DFT results

HCl* + O* → OH* + Cl* step on the Si-terminated (112) facet of tetragonal MoSi2; r²SCAN+rVV10//rev-vdW-DF2 (remark: not checked against measurements); surface reaction energy ΔE, each adsorbate in its own cell -1.89 eV
a free-standing (100) film of 8 cation layers cut from anatase (I41/amd) TiO2, in-plane lattice relaxed, with areas as cut, bare; LDA on r²SCAN+rVV10 geometries (remark: not checked against measurements; these methods wrongly put other TiO2 phases below rutile); ΔE vs. bulk rutile (P42/mnm) 206.9 meV per cation; E_bulk(parent crystal) − E_bulk(rutile, P42/mnm) -35.8 meV per cation